Task: estimate the DFT (r2SCAN) result for LiYCuAl (space group F4̄3m, no. 216).
Answer: ΔHf -0.35 eV/atom

Task: estimate the DFT-PBEsol result for HfZrGe₂O₈ (space group I4̄, no. 82).
Answer: ΔHf -2.65 eV/atom

Q: What does DFT (r2SCAN) give for TiTa₃O₆ (space group R3̄, no. 148)?
A: The ΔHf is -2.79 eV/atom.

Q: What does HSEsol give for Sb2SiO5 (space group P21)?
A: The ΔHf is -1.89 eV/atom.

Q: What does hybrid DFT (HSE06) give for orthorhombic SiSe₂?
A: The calculated minimum direct energy gap is 2.85 eV and the calculated energy gap including spin-orbit interaction is 2.64 eV.
In the lab, SiSe2 (phase not stated) shows a band gap of 2.4 eV.

Task: estimate the r2SCAN+rVV10 result for BiMnSbS₄ (space group P2₁, no. 4).
Answer: calculated Eg 1.29 eV

Q: What does DFT (r2SCAN) give for a BaPbGaTaO₆(210) slab (space group F4̄3m, no. 216)?
A: The specific surface energy is 1.13 J/m2.

Q: What does DFT (r2SCAN) give for Fe8AuB8 (space group Pmmn)?
A: The cell volume per atom is 8.6 Å³/atom.

Q: What does DFT (r2SCAN) give for BeSiP2 (space group I-42d) (anion: P)?
A: The reaction energy for hydrolysis to PH₃ is -1.91 eV per H₂O.

Q: What does DFT (r2SCAN) give for Ir₃PdSi₂ (space group P4̄m2, no. 115)?
A: The cell volume per atom is 14.8 Å³/atom.

Q: What does DFT (r2SCAN) give for LaNi7Pt56 (space group Fm-3m)?
A: The largest local moment is 1.25 μB, the μ_0M_s is 0.24 T, the modulus of the electron spin polarization P(EF) is 22 % and the lowest energy among non-FM spin configurations, referenced to FM is 14 meV per magnetic atom.

Q: What does DFT (r2SCAN) give for Li₁₀Be₃O₈ (space group P2/c, no. 13)?
A: The ΔHf is -2.25 eV/atom.

Task: estimate the r2SCAN+rVV10 result for BaCu₂Te₂ (space group Pnma, no. 62).
Answer: shear modulus 25 GPa and modulus of elasticity in tension 66 GPa

Task: estimate the hybrid DFT (HSE06) result for Sc₆TiNb₅O₂₄ (space group P1̄, no. 2).
Answer: calculated Eg 1.88 eV

Task: estimate the DFT (r2SCAN) result for a Sr₈Hf₃Ge₅O₂₄(210) slab (space group Pm3̄m, no. 221).
Answer: specific surface energy 1.48 J/m2

Task: estimate the DFT (r2SCAN) result for the (11-20) surface of Zr4W3Mo3Re2 (space group R-3m).
Answer: specific surface energy 3.03 J/m2